{"compound": "IrPd7", "space_group": "Fm-3m", "method": "r2SCAN meta-GGA", "ν_H": 0.366, "longitudinal wave velocity of the polycrystalline aggregate [km/s]": 4.713, "transverse sound velocity v_t of the polycrystalline aggregate [km/s]": 2.169, "Debye temperature derived from elastic moduli [K]": 296.1}